Calculated properties

orthorhombic Cd3ZnTeSe3 (No. 38) | PET-OMAD-S+D3(BJ) (machine-learned potential) | volume 27.1 Å³ per atom